Computed values

Calculations on calcium magnesium diphosphate(1 0 1) in P-1, #2 (terminated by 2 O, with Mg beneath, from the bulk band edges) with r²SCAN yield an electron affinity of 1.76 eV.

With r²SCAN, we obtain for Ag2F6Pd(0 0 1) in P42/mnm, #136 (Ag-terminated, with 2 F beneath, from the bulk band edges) an electron affinity of 5.20 eV.

With r²SCAN, we obtain for the (110) surface of Ba2V2O7 in C2/m (ending in O over O and Ba, from the bulk band edges) an electron affinity of 2.31 eV.

Calculations on BeO4Zn3(0 1 0) in Pmn21, #31 (O-terminated, with Zn beneath, from the bulk band edges) with r²SCAN yield an electron affinity of 4.42 eV.